Calculated properties

| Compound | Symmetry | System | Theory | Calculated bandgap energy [eV] |
|---|---|---|---|---|
| RbLaSe2 | R-3m | - | DFT-LDA | 2.06 |
| Ca2Mg2AsS2Cl | Imm2 | - | HSE06 hybrid DFT | 2.64 |
| Rh2AgCu3 | P4/mmm | - | HSE06 hybrid DFT | 0.00 |
| BaRuP | P4/nmm | - | AM05 | 0.00 |
| InAl2NP2 | Imm2 | (001) plane strained biaxially by -1.5% | EV93 | 1.31 |
| Al2PAs | P-4m2 | (110) plane strained biaxially by -1% | GLLB-SC | 2.42 |
| ZrRhPdAu | Pmmm | -0.8% [010] uniaxial strain | HSE06 hybrid DFT | 0.00 |
| FrPdH2 | Cmcm | - | PBEsol+SOC | 0.00 |